Computed values

SrAuAg$_2$ [R3m], (11-20) facet, thickness t = 9.3 Å
functional: r2SCAN meta-GGA
work function: 3.7 eV

LaAlGe$_2$ [Cmcm], (001) facet, thickness t = 7.1 Å
functional: r2SCAN meta-GGA
work function: 3.5 eV

NbAsSe$_5$, niobium-site tantalum in a sheet, 1 out of 4
functional: DFT-LDA
remark: doubtful: the k-mesh, or the interpolation on it, may be too coarse
work function: 5.0 eV

Pd$_5$Ag$_2$ [C2/c], (100) facet, thickness t = 12.3 Å
functional: DFT-LDA
work function: 5.1 eV

Nb$_3$MoRu$_2$ [Cmmm], (010) facet, thickness t = 13.4 Å
functional: r2SCAN meta-GGA
work function: 4.5 eV

Ru3Ir [P-6m2], (11-20) surface, 4.0 Å film
functional: vdW-DF-cx
work function: 4.4 eV

Y$_2$Cu$_6$Al [P-3m1], (10-10) facet, thickness t = 13.9 Å
functional: DFT (PBEsol)
work function: 3.3 eV

PdZn$_5$ [P-62m], (10-10) facet, thickness t = 12.2 Å
functional: DFT (PBEsol)
work function: 4.0 eV

NbRhCuIn [F-43m], (110) facet, thickness t = 11.1 Å
functional: r2SCAN meta-GGA
work function: 4.4 eV

YSc$_2$PtGa$_3$Ge$_2$ [Amm2], (010) facet, thickness t = 11.9 Å
functional: r2SCAN+SOC
work function: 3.5 eV

Sc$_2$Cu$_2$Bi [P4/mbm], (101) facet, thickness t = 6.7 Å
functional: DFT-LDA
work function: 3.0 eV

ZrTe3, neutral Te vacancy (next to 4 Zr) in a sheet, 32-atom cell
functional: DFT-LDA
remark: doubtful
work function: 5.2 eV

Au$_2$SiTe$_4$, (101) film, around 10 Å in thickness, indices relative to the ordered structure's axes
functional: MVS
work function: 5.2 eV

Zr$_3$Al$_2$ [P4$_2$/mnm], (100) facet, thickness t = 11.4 Å
functional: vdW-DF2
work function: 3.9 eV

V4MoMn5 [P4/mmm], (101) surface, 11.2 Å film
functional: r2SCAN meta-GGA
work function: 3.9 eV

vanadium monosulfide (VS) [Pnma], (110) facet, thickness t = 8.3 Å
functional: HSE06 hybrid DFT
work function: 4.3 eV

SrPt2In3 [Cmcm], (110) surface, 20.2 Å film
functional: r2SCAN+SOC
work function: 2.4 eV

BaSrCuGe [R3m], (11-20) facet, thickness t = 4.3 Å
functional: r2SCAN+rVV10
work function: 2.5 eV

La$_8$AgGa$_2$ [C2/m], (100) facet, thickness t = 18.1 Å
functional: mBEEF
work function: 2.9 eV

LaNi4Ge2 [I4/mcm], (101) surface, 7.8 Å film
functional: r2SCAN meta-GGA
work function: 3.6 eV

ScTi$_4$Rh$_5$ [P4/mmm], (110) facet, thickness t = 8.4 Å
functional: HSE12s
work function: 4.2 eV

Fe5AlSi4 [P4/mmm], (101) surface, 10.8 Å film
functional: DFT-LDA
work function: 4.4 eV

Au$_2$AgZn, (110) film, thickness ≈ 10 Å, Cu substituted for the outermost Ag
functional: HSE06 hybrid DFT
remark: doubtful
work function: 4.5 eV

Ga$_6$Sn [P4/nbm], (101) facet, thickness t = 9.4 Å
functional: r2SCAN meta-GGA
work function: 4.3 eV

Hf$_4$TiN$_5$ [I4/m], (100) facet, thickness t = 14.1 Å
functional: HSE06 hybrid DFT
work function: 2.2 eV

Cd$_4$HgO$_5$ [I4/m], (001) facet, thickness t = 9.4 Å
functional: N12
remark: doubtful
work function: 4.8 eV

TiWB$_2$ [Amm2], (110) facet, thickness t = 5.5 Å
functional: r2SCAN meta-GGA
work function: 4.4 eV

TiTa$_2$W$_8$, (001) film, approximately 14 Å thick, indexed in the ordered unit cell, with Mo on the outermost W sites
functional: HSEsol
work function: 3.8 eV

BaIrNiZn [R3m], (11-20) facet, thickness t = 6.4 Å
functional: DFT (PBEsol)
remark: doubtful: the cells may differ in a second way, such as a distortion that only some of them made, so their differences needn't come from the stated change
work function: 3.4 eV

zirconium monotelluride (ZrTe), tellurium-site bromine in a sheet, 1 out of 18
functional: DFT (PBEsol)
remark: doubtful
work function: 3.6 eV

Pt$_2$NiAg [R-3m], (11-20) facet, thickness t = 6.8 Å
functional: HSE06 hybrid DFT
work function: 4.5 eV

FeCo$_3$Ni$_3$ [R3m], (11-20) facet, thickness t = 3.7 Å
functional: DFT (PBEsol)
work function: 4.6 eV